First-principles data

| crystal | space group | system | functional | remark | result |
|---|---|---|---|---|---|
| elementary step star-C4(ads) → CCC(ads) + C(ads) on Ru(0001) | - | star-C4: three bare carbon atoms around a fourth | harmonic transition-state theory on RPBE//rev-vdW-DF2 | - | lg(k_fwd/s⁻¹) at 200 °C 6.0; lg(k_fwd/s⁻¹) at 300 °C 7.3; lg(k_fwd/s⁻¹) at 400 °C 8.2; log10 of the reverse reaction rate per site in s⁻¹ at unit coverages and 300 °C 1.1 |
| GeH3-SiH3 + H2O2 reaction in water (Ge–Si bond oxidation, cluster model of SiGe) | - | microsolvated by 3 additional H2O, c(etchant) = 1 mol/L, oxidation in multiple steps | DLPNO-CCSD(T)/CBS//B3LYP-D4 plus ωB97M-V/SMD solvation | this method missed its lab check; in ωB97M-V/SMD it lies below a neighboring minimum, so is no barrier from that side | ΔG_TS1 vs. isolated reactants (Si–O bond making plus 2 H transfers, T = 25 °C) 115.8 kJ mol⁻¹ |
| NH2/NH-terminated amorphous Si3N4 (4.3 NH2/nm², 4.3 NH/nm²) | - | reaction N-H* + HfCl4 → N-HfCl3* + HCl at a full inhibitor layer of butyltrihydroxysilane (bound by Si(nBu)(OH)3 + NH2* → SiC4H11O3* + NH3; 3.4 per nm²), less one molecule per cell,, 1.16 nm² slab cell, gas phase at 10 Pa | transition-state theory on ωB97M-V//r²SCAN+rVV10 | not checked against measurements; an unconfirmed saddle; its edge-sharing tetrahedra may be unusually reactive; one patch of a glass that a learned potential made; the reference layer relaxed to a lower form; the slab has a lower form; with estimated vibrations | log10 of the surface reaction rate constant relative to the adsorbed state, k in s⁻¹, T = 250 °C -4.0 |
| SiH4 on clean monoclinic ZrO2(-111) | - | associative (non-dissociative) adsorption at 0.75 nm⁻² | rev-vdW-DF2//r²SCAN+rVV10 | not checked against measurements; at best metastable, as a reacted form is lower in r2SCAN+rVV10 | E_slab+ads − E_slab − E_ads,free -0.44 eV |
| Pt | No. 225 | adsorbed O* on the (111) facet, stepped (332) slab, no reconstruction, step type: B (close-packed, triangular microfacet), terrace width: 12.8 Å, coverage: 1 O per 8.3 Å of step, site: fcc hollow at step, Pt coordination: 2 edge + 1 terrace | r²SCAN+rVV10 on rescaled PBEsol geometries | not checked against measurements | relative energy ΔE with respect to the most favorable terrace site -0.23 eV |
| SiO2 (amorphous, dried, strained and exposed Si, free OH: 1.4/nm²) | - | O atom (bonded to H and P; accepting an H bond from O, donating an H bond to O; one of 2 alike) of intact adsorbed BuPO3H2, coverage = 0.69/nm2 | PBEsol ΔSCF on r²SCAN+rVV10 geometries | not checked against measurements; one small patch, and a learned potential made the glass; the surface is metastable, as it has a lower form; at best metastable, as a reacted form is lower | core-level O 1s binding-energy shift (relative to O bonded to H and P in gaseous BuPO3H2) -0.05 eV |
| CdS | P63mc | inversion domain boundary of the type IDB* on (10-10) | LDA on r²SCAN geometries | not checked against measurements | planar fault energy 123 mJ/m² |
| C | No. 227 | C PKA, PKA coordinated by 4 C, 184-atom supercell, 0 K, recoil direction [-1 -0.52 -0.09], 43° from the direction to a bonded neighbor, impact parameter 0.8 Å with the C atom 2.4 Å ahead | r²SCAN molecular dynamics | not checked against measurements; from the kinematics of one head-on collision with a free atom | minimum incident H ion energy to transfer the threshold displacement energy (any surviving defect) 131 eV; minimum incident He ion energy to transfer the threshold displacement energy (any surviving defect) 49.9 eV; minimum incident B ion energy to transfer the threshold displacement energy (any surviving defect) 37.5 eV; minimum incident F ion energy to transfer the threshold displacement energy (any surviving defect) 39.4 eV; minimum incident Ar ion energy to transfer the threshold displacement energy (any surviving defect) 52.6 eV; minimum incident As ion energy to transfer the threshold displacement energy (any surviving defect) 78.5 eV |
| interstitial O atom beneath the tetragonal MoSi2(112) surface with Si termination | - | O areal density 1.2 nm⁻², energetically preferred site between 2.15 and 4.3 Å deep | BEEF-vdW on rescaled rev-vdW-DF2 geometries | the same calculation in rev-vdW-DF2 missed its lab check on pure metals | reaction energy for H2O(g) → O(absorbed) + H2(g) (negative if exothermic) 2.86 eV; E − E(O on surface) 3.71 eV |
| Al(NMe2)3 adsorbed on bare TiN(100) | - | coverage 0.86 per nm², intact | rev-vdW-DF2 | - | d_min(N_ads-Ti_surf) 2.29 Å |
| gaseous GeCl3(OiPr) | - | name: trichloro(isopropoxy)germane | binary-encounter-Bethe (BEB) theory on Hartree-Fock orbitals with an ωB97M-V threshold | not checked against measurements | σ_ion (total, electron impact, 100 eV) 19.7 Å²; σ_ion (total, electron impact, 200 eV) 15.7 Å²; σ_ion (total, electron impact, 500 eV) 9.18 Å²; σ_ion (total, electron impact, 1000 eV) 5.55 Å² |
| Ge–Os pair (neutral atoms, isolated) | - | lowest-lying state found, measured from the free-atom dissociation limit | scalar-relativistic LDA | not checked against measurements; lacks spin-orbit coupling, which matters here | potential energy of interaction with the atoms 1 Å apart 177.2 eV; potential energy of interaction with the atoms 1.1 Å apart 109.6 eV; potential energy of interaction with the atoms 1.2 Å apart 67.89 eV; potential energy of interaction with the atoms 1.3 Å apart 41.69 eV; potential energy of interaction with the atoms 1.4 Å apart 24.55 eV; potential energy of interaction with the atoms 1.5 Å apart 13.12 eV |
| pristine α-Al2O3(0001) | - | surface Al atom (bonded to 3 O, and to O of the adsorbate; 0.3 Å above the adsorbate-free surface's top heavy atom) beside intact adsorbed acetic acid, coverage = 0.73/nm2 | r²SCAN ΔSCF on r²SCAN+rVV10 geometries | its calibration, in a metal, may not carry over; at best metastable, as a reacted form is lower | Al 2p3/2 BE (vs. E_vac of the adsorbate-free surface, one-point calibration to experiment) 78.53 eV |
| bare m-WO3(001) surface | - | ordered monolayer of the thiol C6H5F9S (R-SH → RS* + H*, R = 1H,1H,2H,2H-perfluorohexyl, H* on a surface anion), 1.84 molecules per square nanometre, with 1 in the computational cell | optB88-vdW on rev-vdW-DF2 geometries | this kind of calculation missed its lab check; such changes were mostly too negative; protons moved, so the layer isn't quite the equation's product | coating-induced vacuum level shift without band bending -0.46 eV |
| regular O atom near the a-Al2O3/a-InGaZn4O7 interface | - | 3.8 Å into the amorphous InGaZn4O7 from interface 2, total charge +1, reaction: among the atoms of O-H, a step that breaks Zn-O, Zn-O and O-H and forms Zn-O and O-H | r²SCAN + transition-state theory with a kT/h prefactor | one path at one site in one model; a more direct path may be much lower; not checked against measurements | log10(k_forward [s⁻¹]), ZPE included, at 125 °C 0.3; log10(k_forward [s⁻¹]), ZPE included, at 400 °C 5.7; base-10 logarithm of the reverse rate constant (s⁻¹) including zero-point energy at 125 °C 6.1; base-10 logarithm of the reverse rate constant (s⁻¹) including zero-point energy at 400 °C 9.1 |
| clean monoclinic HfO2(-111) surface | - | surface Hf atom (bonded to 6 O and H; 0.9 Å below the adsorbate-free surface's top heavy atom) beside reacted B2H6 (rearranged), coverage = 0.76/nm2 | HSE06 ΔSCF on r²SCAN+rVV10 geometries | its lab check passed, but had no case like this; other products may be lower; less sure for a transition metal in a compound | hafnium 4f7/2 core-electron binding energy shift (ΔCEBE) from the same level in the substrate 0.09 eV |
| the gas-phase dissociative electron attachment e⁻ + CHClI2 → CHI2⁻ + Cl | - | - | PBE0-D3(BJ)//ωB97X-D3(BJ) | not checked against measurements | thermochemical threshold Eth(0 K) 1.27 eV |
| Ge-doped anatase TiO2 (2 Ge replacing Ti per 8 f.u.) | - | space group C2/m, single quasi-random configuration, relaxed stress-free cell, referred to ideal anatase axes with a ≤ b | PBEsol on r²SCAN+rVV10 geometries | this method missed its lab check | electronic dielectric constant along a 6.06; high-frequency dielectric constant along b 6.04; high-frequency relative permittivity parallel to the c axis 5.81 |
| amorphous SiO2 with one added Ni atom | - | cell average, taking the minimum-energy configuration from each cell | r²SCAN | not checked against measurements; a learned potential made the glass | transition level ε(+2/+1) measured from the VBM 1.50 eV; transition level ε(+1/0) measured from the VBM 3.90 eV; transition level ε(0/−1) measured from the VBM 4.63 eV |
| CH2N on Mo(111) | - | - | rev-vdW-DF2 | - | sum of net atomic Bader charges over the adsorbate -1.13 e; ΔΦ_ads at an area of 1.2 nm² per adsorbate -0.10 eV; upper end of the adsorbate's harmonic vibrational spectrum 3020 1/cm |
| clean RuAl(110) surface | - | intact adsorbed SiMe2Cl2, coverage = 1.00/nm2 | r²SCAN on r²SCAN+rVV10 geometries | at best metastable, as a reacted form is lower | work function of the adsorbate-covered surface 3.36 eV |
| Ga2O3 | C2/m | β-gallia-type structure, axes b < c < a, β = 104°, in uniaxial strain normal to (100), lateral lattice held | r²SCAN | past the first instability in r2SCAN | true tensile stress σ at ε = 9% 14.5 GPa; true tensile stress σ at ε = 9.8% 14.5 GPa; true tensile stress σ at ε = 10.5% 13.6 GPa; true tensile stress σ at ε = 12% 10.8 GPa |
| C–Sc pair (neutral atoms, isolated) | - | lowest-energy state found, zero impact parameter, as a function of c.m. collision energy | scalar-relativistic r²SCAN | not checked against measurements | r_min at 1 eV 1.291 Å; r_min at 3 eV 1.226 Å; r_min at 10 eV 1.089 Å; r_min at 30 eV 0.919 Å; r_min at 100 eV 0.717 Å; r_min at 300 eV 0.522 Å |
| diamond cubic Si | No. 227 | Ta_Si defect, net magnetization 1 μB (q = 0), 2 μB (q = -1) | HISS | - | mass-weighted atomic displacement between the relaxed 0 and -1 charge states 0.61 amu^½ Å; largest shift in atomic position between the relaxed 0 and -1 charge states 0.02 Å |
| gas-phase reaction [Mg(iPr)2]2 → 2 Mg(iPr)2 | - | - | r²SCAN-D4//PBE0-D3(BJ) | not checked against measurements | ΔH_diss at 298 K 125.3 kJ mol⁻¹ |
| gas-phase ligand exchange SiH3N(CH3)2 + AlI3 → SiH3I + Al(N(CH3)2)I2 | - | - | collision-limit rate theory on PW6B95-D3(BJ)//ωB97X-D3(BJ) | not checked against measurements; no saddle was found, and the real rate may be far lower; the pair may be trapped as a complex | common logarithm of an upper bound on the second-order rate coefficient in cm³ molecule⁻¹ s⁻¹ at 100 °C in the infinite-pressure limit -12.1; common logarithm of an upper bound on the second-order rate coefficient in cm³ molecule⁻¹ s⁻¹ at 200 °C in the infinite-pressure limit -11.6; common logarithm of an upper bound on the second-order rate coefficient in cm³ molecule⁻¹ s⁻¹ at 300 °C in the infinite-pressure limit -11.3; common logarithm of an upper bound on the second-order rate coefficient in cm³ molecule⁻¹ s⁻¹ at 400 °C in the infinite-pressure limit -11.1 |
| MoS2 monolayer with an H adatom density of 5.7 nm⁻² | - | removal of one surface atom as SH(g), 1.40 nm² surface cell | HSE06//r²SCAN+rVV10 | not checked against measurements; an upper bound; this coverage is unstable against its neighbours, or a lower structure was missed | ΔE_removal at the most favorable site found, with any ligands drawn from the surface 0.12 eV |
| amorphous In-Ga-Zn oxide (In:Ga:Zn = 1:2:1) | - | Zn atom (bonded to 4 O; 3.55 Å from the defect) at an O vacancy holding one H (charge +1; as H on metal; the missing O was bonded to 1 In, 1 Ga and 1 Zn; nearest metals Ga at 1.8 Å, In at 2.1 Å, Zn at 2.5 Å, Ga at 2.8 Å and Zn at 3.4 Å) | LAK on r²SCAN geometries | such values missed their lab check; a learned potential made the glass | ⁶⁷Zn quadrupole coupling constant (C_Q) 29.4 MHz |
| GaAs (F-43m) with Te on 6.25% of the As sites (1.4×10²¹ cm⁻³) | - | periodic array of neutral dopants, at the undoped r2SCAN lattice, no spin-orbit coupling | LAK on r²SCAN geometries | not checked against measurements; the sampled k-points may miss some valleys | electron Fermi energy (EF − Ec) with the donors replaced by host atoms and their electrons compensated by jellium 0.697 eV |
| gas-phase dissociative ionization e⁻ + HfCpCl2 → HfCl2⁺ + Cp + 2 e⁻ | - | - | r²SCAN-D4//ωB97X-D3(BJ) | not checked against measurements | thermochemical threshold Eth(0 K) 12.03 eV |
| AlN(10-10), with one F on each top Al and one H on each top N, after adsorbing 4.3 HF per nm² | - | removal of one surface atom as NH3(g), 0.93 nm² cell | RPBE//r²SCAN+rVV10 | not checked against measurements; a rebuilt layer, which a real surface needn't reach; an upper bound | ΔE_removal at the most favorable site found, with any ligands drawn from the surface 1.20 eV |
| molecule of O2 occupying an interstice in an amorphous oxide of Ga and Zn in the atomic ratio 1:5 | - | void-adjacent site where it sits as triplet O2 in charge state 0, one O not bonded to any metal, the other bonded to Zn at 2.47 Å | DD-PBE0 | a learned potential made the glass; not checked against measurements, and a related check on crystals missed; one site in one model; includes a lasting rearrangement of the glass | transition level ε(0/−2) measured down from the CBM 1.50 eV; transition level ε(−1/−2) measured down from the CBM 1.57 eV |